{"formula": "CoPdPt2Se6", "sg": "R-3, #148", "xc": "r2SCAN+rVV10", "E_f [eV/atom]": -0.33}